1. Zr2Hf2SeS3Te4, ultrathin sheet: PBE (remark: doubtful: it includes the strain energy of another functional's geometry) ΔE_mix vs. isostructural 2D HfZrSe2Te2 and 2D HfZrS2Te2 0.864 meV/atom